We ran RPA@PBEsol//r2SCAN+rVV10 on SiMe3(NMe2) adsorbed on α-quartz SiO2(0001) with 9.7 geminal silanols per nm² (intact molecule, surface coverage 0.70 nm^-2) (remark: not checked against measurements) and found that its adsorption energy (negative if bound) is -0.55 eV.